ωB97M-V//r2SCAN+rVV10 run on bare (111) facet of bixbyite-structured In₂O₃, ligand transfer O* + SOF2 → O-SOF* + F*, which hands F to a top In atom (originally bonded to 5 O), 1.78 nm² cell (remark: not checked against measurements; a higher saddle may lie on the way; a ligand has nearly transferred in the adsorbed state) finished: activation barrier relative to the adsorbed state = 1.15 eV, overall barrier (largest rise from any state to a later one) = 1.15 eV